{"compound": "monoclinic Y2O3", "space_group": "C2/m", "system": "(20-1) surface, ending in O over O and 2 Y", "method": "DFT (r2SCAN)", "specific surface energy [J m⁻²]": 0.9, "observed": "Y2O3 (monoclinic, C2/m): mean surface energy = 2.78 J/m² (surface enthalpy)"}